Simulation summary

Crystal, Symmetry, Method, Result
RbBi(SCN)₄, "P2₁2₁2, orthorhombic", r²SCAN, rms displacement along one axis at 298 K (Rb) 0.198 Å; rms displacement along one axis at 298 K (Bi) 0.138 Å; rms displacement along one axis at 298 K (C) 0.153 Å; rms displacement along one axis at 298 K (N) 0.168 Å; rms displacement along one axis at 298 K (S) 0.175 Å
BaGa₄O₇, "P6₃/m, hexagonal", r²SCAN, rms displacement along one axis at 298 K (Ba) 0.083 Å; rms displacement along one axis at 298 K (Ga) 0.063 Å; rms displacement along one axis at 298 K (O) 0.079 Å
CaNi₃(CO₃)₄, "R32, rhombohedral", r2SCAN+U, rms displacement along one axis at 298 K (Ca) 0.092 Å; rms displacement along one axis at 298 K (Ni) 0.076 Å; rms displacement along one axis at 298 K (C) 0.079 Å; rms displacement along one axis at 298 K (O) 0.104 Å
BaTi₄O₉, "Pmmn, orthorhombic", r²SCAN, rms displacement along one axis at 298 K (Ba) 0.123 Å; rms displacement along one axis at 298 K (Ti) 0.067 Å; rms displacement along one axis at 298 K (O) 0.087 Å
pyrochlore Dy₂Ru₂O₇, -, r²SCAN, rms displacement along one axis at 298 K (Dy) 0.073 Å; rms displacement along one axis at 298 K (Ru) 0.051 Å; rms displacement along one axis at 298 K (O) 0.071 Å
Fe₂O₂(TeO₃), "P2₁/c, monoclinic", r2SCAN+U, rms displacement along one axis at 298 K (Fe) 0.069 Å; rms displacement along one axis at 298 K (Te) 0.071 Å; rms displacement along one axis at 298 K (O) 0.083 Å
BaGdCl₅, "C2/c, monoclinic", r2SCAN+rVV10, rms displacement along one axis at 298 K (Ba) 0.124 Å; rms displacement along one axis at 298 K (Gd) 0.099 Å; rms displacement along one axis at 298 K (Cl) 0.123 Å
Sr₃Mn₂TiO₉, "P3̄m1, trigonal", r2SCAN+U, rms displacement along one axis at 298 K (Sr) 0.072 Å; rms displacement along one axis at 298 K (Mn) 0.049 Å; rms displacement along one axis at 298 K (Ti) 0.057 Å; rms displacement along one axis at 298 K (O) 0.081 Å